DFT results

| Crystal | Space group | Case | Method | Remark | Result |
|---|---|---|---|---|---|
| scission of the Si-N bond of Si(NH2)2F-NHSiH3 (a Si3N4 model cluster) by OH⁻ in aqueous solution | - | 6 added explicit waters, c(etchant) = 1 mol/L, along the associative path | ωB97M-V/C-PCM//B3LYP-D4 | this method missed its lab check; in ωB97M-V/SMD it lies below a neighboring minimum, so is no barrier from that side | G(TS3, Si-N breaking + H transfer) − G(separated reactants) at 25 °C 24.9 kJ/mol |
| monoclinic zirconia | P2_1/c | Ta_Zr–V_O complex, charge -1, on the O site with 4 Zr at 2.15 to 2.27 Å, atom: Ta with 6 O at 2.01 to 2.22 Å, part of the defect | PBEsol ΔSCF on r2SCAN geometries | such values missed their lab check, which had only other elements; the frozen core may make Ta's shifts 10 to 20% too large; less sure, as charge may have moved towards the hole | Ta 4f XPS chemical shift vs. Ta on the Zr site (q = +1) -2.69 eV |